{"formula": "Sr₃CaZn₂", "sg": "No. 123", "xc": "DFT (PBEsol)", "intrinsic resistivity at 300 K [micro-ohm cm]": 38.5}